{"formula": "a-InGaZnO (In:Ga:Zn = 3:2:1)", "case": "Ga atom (bonded to 5 O; 3.75 Å from the defect) at interstitial H (charge -1; as H on metal; nearest metals Ga at 1.5 Å, In at 2.3 Å, Ga at 3.4 Å, Ga at 3.7 Å and Zn at 3.8 Å)", "xc": "LAK on r2SCAN geometries", "remark": "such values missed their lab check; a learned potential made the glass; usually not the lowest form at this charge; includes a lasting rearrangement of the glass", "quadrupole coupling C_Q of ⁷¹Ga [MHz]": 13.6}
{"formula": "monoclinic HfO2", "sg": "P21/c", "case": "Ti on Hf's site next to interstitial N, net spin 1 μB at charge +2 and 0 μB at charge +1", "xc": "r²SCAN", "remark": "a lower electronic state was found; from an extrapolated curve; such values missed their lab check", "relaxation energy (charge +2, from the geometry of charge +1) [eV]": 1.61, "Huang Rhys factor (charge +2, from the geometry of charge +1)": 39}
{"formula": "IrO2", "sg": "P42/mnm", "case": "Ca on Ir's site", "xc": "RPBE on r2SCAN geometries", "remark": "not checked against measurements", "solution energy (against bulk Ca and bulk Ir) [eV]": -3.64}
{"formula": "alpha-Al2O3", "sg": "R-3c", "case": "Cl on O's site next to Hf on Al's site, charge +1, spin 1/2, about C1 symmetry, nucleus: Al with 6 O at 1.81 to 1.99 Å, 3.19 Å from the atom with the most spin", "xc": "DD-PBE0 on HSE06 geometries", "remark": "the isotropic part lacks core polarization", "isotropic ²⁷Al hyperfine coupling a [MHz]": 14.7, "axial ²⁷Al hyperfine coupling b (A∥ = a + 2b) [MHz]": 0.78}
{"formula": "antimony-doped R3m InGaZnO4 with a dopant concentration of 3.1×10²¹ cm⁻³ (25% of the zinc sites)", "case": "crystal with Ga and Zn on separate layers, periodic array of neutral dopants, at the pristine r2SCAN lattice, dopant site point group 1, spin-orbit coupling not included", "xc": "r²SCAN", "remark": "not checked against measurements; the host is distorted throughout the cell; another form is close in energy, and other methods may prefer it", "band velocity relative to the undoped band's (corrected for the array's band folding, at the Fermi surface)": 0.83, "spectral weight kept by the unfolded band (at the Fermi surface) [%]": 75, "share of the band on Sb (at the Fermi surface) [%]": 7.7, "share of the band on the replaced atom before doping (at the Fermi surface) [%]": 1.9}
{"formula": "β-N4Si3", "case": "Si_N-B_Si complex, N site with 3 Si ligands, mean bond length 1.74 Å, net spin moment 1 μB when the charge is -1 and 0 μB when it is -2, metastable geometry at charge -1", "xc": "r2SCAN + one-dimensional multiphonon theory with HSE06 coupling", "remark": "one charge is never the lowest (negative U); the same atoms are lower as another defect; from an extrapolated curve; other routes probably dominate; such values missed their lab check badly, and real capture can be far faster", "direct multiphonon capture cross-section at 300 K (hole capture at charge -2) [cm²]": 1.3e-22}
{"formula": "4H-SiC (P63mc) with Ti on 6.25% of the Si sites (3.0×10²¹ cm⁻³)", "case": "periodic array of neutral dopants, site beside 4 C (quasi-cubic), at the undoped r2SCAN lattice, site symmetry 3m, no spin-orbit coupling", "xc": "r²SCAN", "remark": "the same calculation in HSE06 missed its lab check; another form is close in energy, and other methods may prefer it; other states lie between the host-like edges", "theoretical change in the band gap on doping (between the host-like band edges) [eV]": 0.080}
{"formula": "MoO2Cl2 adsorbed on Si-terminated Mo3Si(110) precovered with 14.8 H per nm²", "case": "1.35 nm² cell", "xc": "rev-vdW-DF2", "remark": "the layer rearranges into a higher form than its reference, and a lower one may exist; an adsorbed state may be short-lived", "shortest bond from adsorbate Mo to surface Si [Å]": 2.38, "shortest bond from adsorbate Mo to surface Mo [Å]": 2.72, "shortest bond from adsorbate Cl to surface Mo [Å]": 2.79, "shortest bond from adsorbate O to surface Si [Å]": 1.67, "shortest bond from adsorbate O to surface Mo [Å]": 2.19, "longest Mo-Cl bond length within the adsorbate [Å]": 2.60}
{"formula": "pristine TiN(100)", "case": "C atom (in C6H18N3Zr; bonded to 3 H and N; one of 6 alike) of the adsorbed product of the step Zr(NMe2)4 → Zr(NMe2)3* + NMe2*, at a coverage of 0.86/nm²", "xc": "r2SCAN on r2SCAN+rVV10 geometries", "remark": "the program warned about the relaxation's electronic state; the product may have lower forms; the hole is probably overscreened in this small cell", "Bader charge of C (with the core hole, counting its charge) [e]": -0.81, "adsorbate's gain of Bader electrons with the core hole (which overstates the charge transfer)": 0.67}
{"formula": "atomic I adsorbed on Rh(111) precovered with 3.0 CH2CHCH2 per nm²", "case": "1.01 nm² cell", "xc": "r2SCAN+rVV10//rev-vdW-DF2", "remark": "the same calculation in rev-vdW-DF2 missed its lab check on clean surfaces; the slab's lower magnetic state isn't used", "adsorption energy (negative if bound) [eV]": -3.54, "change in adsorption energy from the clean surface (positive if weaker) [eV]": 0.08}
{"formula": "an O vacancy with added Cl near the interface of amorphous HfO2 on monolayer MoS2", "case": "1.1 Å into the amorphous HfO2 from interface 1", "xc": "HSE06+D3(BJ)", "remark": "one site in one model; the defect moves or rebonds away from this site; a lower structure may be missing; not checked against measurements", "passivation reaction energy (negative if exothermic) exchanging atoms with Cl2 molecules (Fermi level at mid-gap of monolayer MoS2) [eV]": -1.00, "passivation reaction energy (negative if exothermic) from HCl, releasing 1/2 H2 (Fermi level at mid-gap of monolayer MoS2) [eV]": -0.03}
{"formula": "wurtzite OZn", "sg": "#186", "case": "Re_Zn defect, spin magnetic moments of 2 and 3 μB in charge states +3 and +2, respectively", "xc": "HISS", "remark": "such values missed their lab check", "relaxation energy (charge +3, from the geometry of charge +2) [eV]": 1.50, "Huang Rhys factor (charge +3, from the geometry of charge +2)": 50, "effective phonon energy (charge +3, along the +3/+2 configuration coordinate) [meV]": 28, "effective phonon energy (charge +2, along the +3/+2 configuration coordinate) [meV]": 29, "emission width at 0 K (hole capture at charge +2) [eV]": 0.50}
{"formula": "zinc-blende ZnS", "sg": "F-43m", "case": "Ag on Zn's site next to a vacancy of Zn, charge -1", "xc": "r²SCAN", "remark": "such values missed their lab check, which had only other elements", "initial-state Zn 2p binding-energy shift from the perfect crystal (mean over 2 atoms 4.2 Å from the defect's centre) [eV]": -0.60, "initial-state Zn 2p binding-energy shift from the perfect crystal (mean over 2 atoms 4.9 Å from the defect's centre, the lower in value of 2 sorts there) [eV]": -0.55, "initial-state Zn 2p binding-energy shift from the perfect crystal (mean over 2 atoms 4.9 Å from the defect's centre, the higher in value of 2 sorts there) [eV]": -0.19, "initial-state Zn 2p binding-energy shift from the perfect crystal (mean over 2 atoms 5.0 Å from the defect's centre) [eV]": -0.45, "initial-state Zn 2p binding-energy shift from the perfect crystal (one atom 6.0 Å from the defect's centre) [eV]": 0.40}
{"formula": "a-InGaZnO (In:Ga:Zn = 1:4:1)", "case": "Ga atom (neighbours O at 1.85, 1.88 and 1.89 Å; H at 1.60 Å; nearest metal In at 3.04 Å; 1.6 Å from the defect) at an O vacancy holding one H (charge 0; as H on metal; the missing O was bonded to 2 Ga and 1 Zn; nearest metals Ga at 1.8 Å, Ga at 1.9 Å, Zn at 2.1 Å, Zn at 3.5 Å and In at 3.7 Å)", "xc": "r²SCAN", "remark": "not checked against measurements; a learned potential made the glass; it may ionize in a larger cell; this method's Ga and In couplings were 30 to 70% too small in two measured radicals; the isotropic part lacks core polarization; this form is never the stable one in HSE06", "isotropic ⁶⁹Ga hyperfine coupling [MHz]": 1260, "principal ⁶⁹Ga hyperfine value (smallest in size) [MHz]": 1230, "principal ⁶⁹Ga hyperfine value (middle in size) [MHz]": 1231, "principal ⁶⁹Ga hyperfine value (largest in size) [MHz]": 1320}
{"formula": "reaction CO* → C* + O* on Al-terminated RuAl(100) precovered with 11.2 CO per nm²", "case": "surface cell area 1.07 nm²", "xc": "r2SCAN+rVV10//rev-vdW-DF2", "remark": "not checked against measurements; an adsorbed state may be short-lived; the layer rearranges into a higher form than its reference, and a lower one may exist", "reaction energy (each species adsorbed separately) [eV]": 0.29}
{"formula": "InPd2", "sg": "#62", "case": "single-crystalline, (111) top surface, in-plane current with I ⟂ [1-10], specularity parameter p = 0 at all surfaces", "xc": "r2SCAN + a Boltzmann size-effect model", "remark": "not checked against measurements; its bulk resistivity comes from a calculation that missed its lab check", "square-wire resistivity at 295 K (5 nm wide) [μΩ cm]": 27.6, "square-wire resistivity at 295 K (10 nm wide) [μΩ cm]": 17.8, "square-wire resistivity at 295 K (20 nm wide) [μΩ cm]": 12.9}